With LDA, we obtain for Ge8H19AlCl2N2 in P21 an atomic volume of 13.8 Å³/atom.
With LAK, we obtain for CuBC4N4 in P-43m an atomic volume of 15.9 Å³/atom.
Calculations on TiRuNi3In3 in Amm2 with MACE-MPA-0 (machine-learned potential) yield a bulk modulus B_0 of 128 GPa.
Calculations on Ni3Ga in I4/mmm (+1.5% axial strain along [110] at fixed cross-section) with HISS yield an electronic DOS in a window of about ±0.2 eV centered on the Fermi energy of 0.392 states/eV per atom, a Fermi velocity averaged over the Fermi surface of 5.565 10⁵ m/s, an E_strain of 2.152 meV per atom and a σ_uniaxial (tensile > 0) of 4.050 GPa.